With LDA, we obtain for BaMg2Bi2 in P-3m1 (+1.2% uniaxial strain along [0001]) (remark: without LO-TO splitting) a highest optical phonon frequency at Γ of 226 1/cm.
With PET-OMat-S (machine-learned potential), we obtain for cubic Sr4Sn3 in I-43d (remark: without LO-TO splitting) a highest optical phonon frequency at Γ of 118 1/cm.
With SevenNet-0 (machine-learned potential), we obtain for monoclinic RuNiGe2 in P21 (remark: without LO-TO splitting) a highest optical phonon frequency at Γ of 257 1/cm.
Calculations on tetragonal NaGaSe2 in I4/mcm (in the unit cell of NaGaTe2) with r2SCAN (remark: without LO-TO splitting) yield a highest optical phonon frequency at Γ of 254 1/cm.